Calculated properties

Ta2PtS2Se4 (#12) was studied in r2SCAN+D3(BJ), where its DOS within ~0.2 eV of EF equals 0.142 states/eV per atom.
A (110)-cut slab of Zn2ZrY (slab thickness of about 7 Å, indexed in the ordered cell, Y atoms nearest the surface replaced with La) was studied in HSEsol, where its DOS within ~0.2 eV of EF equals 0.723 states/eV per atom.
the Cu3Rh3Ir(0001) surface (#176) (film thickness 4.3 Å) was studied in PBEsol, where its DOS within ~0.2 eV of EF equals 1.387 states/eV per atom.
A (001) film of LaPdGe2 (about 9 Å thick, with Y for the outermost La) was studied in HSE06, where its DOS within ~0.2 eV of EF equals 0.363 states/eV per atom.
Within vdW-DF, the (010) surface of Ca2Pd2Bi (C2/c) (8.5 Å film) is found to have a DOS within ~0.2 eV of EF of 0.389 states/eV per atom.
the Ni4LaCaGe2(11-20) surface (#187) (film thickness 10.2 Å) was studied in PBEsol, where its DOS within ~0.2 eV of EF equals 0.717 states/eV per atom.
Within PBEsol, Sn3NiRu2Sc3 (#189) is found to have a DOS within ~0.2 eV of EF of 0.637 states/eV per atom, a Hill shear modulus of 54.47 GPa, an E_VRH of 143.5 GPa, a c11 of 208.6 GPa, a c12 of 111.8 GPa and a c13 of 99.10 GPa.
the Rh2LaSi2N(100) surface (#139) (film thickness 8.0 Å) was studied in HSE12s, where its DOS within ~0.2 eV of EF equals 0.315 states/eV per atom.